Simulation summary

formula; space group; case; functional; result
Mn₂AlSi; P4/mmm; (110) slab, 8.1 Å thick layer; r2SCAN+rVV10; work function 4.7 eV
Nb₃N; Pnma; hafnium on the niobium site (Hf_{Nb}) (14-fold site), substituted fraction x = 1/24; DFT (PBEsol); density of states within about 0.4 eV of the Fermi level 0.549 states/eV per atom